Rb₂GeClBr₃ (Immm, no. 71), neutral chlorine vacancy, 35-atom simulation cell; r²SCAN; theoretical widest band gap in the vicinity of the Fermi level: 1.086 eV; theoretical HOMO-LUMO gap: 0.053 eV
ZrPtNi2Pd2 (Imm2); EAM (force field) (remark: doubtful: the cell and its end members may not have kept one structure); mixing enthalpy with respect to F4̄3m ZrPtNi₄ and F4̄3m ZrPtPd₄: 73.66 meV atom⁻¹
Mn₅Fe₂Ni₃ (P4/mmm, no. 123), (101) slab, thickness t = 11.2 Å; r²SCAN; magnetic moment: 2.72 μB per atom
HgSb₂SeSCl₂ (Cm, no. 8); r²SCAN; mh* (harmonic average over directions): 0.459 mₑ; highest Gamma-point phonon wavenumber of the calculated cell: 307.2 cm-1
Ba₂Ag (P31m, no. 157), cadmium at the silver position (site 1 of 2), substitution level 1/9; mBEEF (remark: doubtful: it includes the strain energy of another functional's geometry); energy of substitution: -0.16 eV
Mn₃Ir (Pm3̄m, no. 221), (111) slab, thickness t = 8.2 Å; HSE (remark: doubtful: the run may have ended in a false, metastable or unconverged electronic or spin state); magnetic moment: 1.52 μB per atom
Sr2CaAu (Pnma), (010) surface, 5.2 Å film; GGA-PBEsol; workfunction: 2.44 eV
Ag6InGa8 (R-3), neutral Ga vacancy (9-fold site), 30-atom cell, from the pure elements; BEEF-vdW (remark: doubtful: it includes the strain energy of another functional's geometry); defect formation enthalpy ΔHf: 0.03 eV
TiTaMo₄ (Cmmm, no. 65), (010) slab, thickness t = 4.8 Å; GGA-PBEsol (remark: doubtful); density of electronic states g(E) within roughly 0.2 eV on either side of the Fermi level: 1.933 states/eV per atom
MnPt₂Zn₈ (Immm, no. 71), (010) slab, thickness t = 3.5 Å; GGA-PBEsol (remark: not the ground state); E_surf: 1.13 J/m2
Ba₃Sr₄ (I4/mmm, no. 139), (101) slab, thickness t = 14.2 Å; vdW-DF3-opt1 (remark: doubtful: it includes the strain energy of another functional's geometry); E_surf: 0.42 J/m2
Hf₄NiAl (P4/mcc, no. 124), neutral nickel vacancy, 24-atom simulation cell; HSE; density of electronic states g(E) within roughly 0.4 eV on either side of the Fermi level: 0.888 states/eV per atom
MgZnSSe (P63mc), (10-10) surface, 10.4 Å film; HLE16; theoretical lowest direct band-gap energy E_dir: 2.874 eV
Au7In6Sn2 (R3); HSE; density of electronic states g(E) within roughly 0.4 eV on either side of the Fermi level: 0.325 states/eV per atom
CaY₂Se₄ (P2/m, no. 10), phosphorus at the selenium position (5-fold site), substitution level 1/16; vdW-DF-cx (remark: doubtful: the moment doesn't fit the electron count, so bands are partly filled on this k-mesh); total magnetic moment per cell: 0.874 Bohr magnetons; maximum atom-resolved spin moment: 0.426 Bohr magnetons
Si5CGe4 (I-4), neutral C vacancy, 40-atom cell; r²SCAN; mean radial displacement of the defect's first coordination shell (positive outward): -0.181 Å; maximum host-atom displacement: 0.263 Å